First-principles data

With r2SCAN, we obtain for GaN (#216) (under [100] uniaxial tensile stress) a separation of the gallium–nitrogen neighbours most extended by the load at 12.5% applied tensile strain of 1.992 angstrom, a separation of the gallium–nitrogen neighbours most extended by the load at 15% applied tensile strain of 2.004 angstrom, a separation of the gallium–nitrogen neighbours most extended by the load at 17.5% applied tensile strain of 2.017 angstrom, a separation of the gallium–nitrogen neighbours most extended by the load at 20% applied tensile strain of 2.032 angstrom, a separation of the gallium–nitrogen neighbours most extended by the load at 22.5% applied tensile strain of 2.048 angstrom and a separation of the gallium–nitrogen neighbours most extended by the load at 25% applied tensile strain of 2.065 angstrom.